First-principles data

monoclinic NiZrF$_7$ [Cc]
functional: r2SCAN+U+rVV10
mass per unit volume: 4.26 g/cm³
formation energy with respect to competing phases: 164 meV/atom

Bi2O3 [P42]
functional: r2SCANh
ΔH$_f$: -1.14 eV/atom
observed: Bi2O3 (P21/c): formation enthalpy -573.9 kJ/mol, or -1.19 eV/atom